HSE06 on r2SCAN+rVV10 geometries run on unsupported (001) nanosheet comprising 4 cationic layers of t-Hf0.5Zr0.5O2 (P42/nmc), indexed on a 3.6 × 3.6 × 5.2 Å cell, Hf and Zr in alternate planes, with 2 H2O taken up on each face per 26 Å² cell (remark: not checked against measurements; it may have no barrier to the lower form; sensitive to the arrangement of H; only metastable; the k-mesh can miss a band edge) finished: E_EA from the bulk CB edge on the high-vacuum-level side of the film = 0.78 eV, bulk-referenced electron affinity (lower-vacuum-level side) = 0.19 eV
harmonic transition-state theory on r2SCAN+rVV10//rev-vdW-DF2 run on NH3* → NH2* + H* on Rh(111) precovered with 3.0 CH2CHCH2/nm², 1.01 nm² cell (remark: the same calculation in rev-vdW-DF2 missed its lab check on clean surfaces' barriers; the slab's lower magnetic state isn't used) finished: decadic logarithm of the forward rate coefficient in s⁻¹ at 200 °C = 2.5, decadic logarithm of the forward rate coefficient in s⁻¹ at 300 °C = 4.5, decadic logarithm of the forward rate coefficient in s⁻¹ at 400 °C = 5.9, log10 of the reverse reaction rate per site in s⁻¹ at unit coverages and 300 °C = 2.8, common logarithm of the reaction probability per surface collision from the gas phase at 300 °C, layer blocking not included = -4.4